When antisite Bi on the Mg sublattice (Bi_Mg) in Bi2MgO4 (C2/m) is calculated with r²SCAN with HSE06 band edges (remark: further charges may be stable), the classical barrier to nonradiative capture (electron capture at charge +3) is 0.09 eV. We ran r²SCAN with HSE06 band edges on interstitial H in BaV2TeO8 (P21/c) and found that its classical barrier to nonradiative capture (hole capture at charge 0) is 0.43 eV.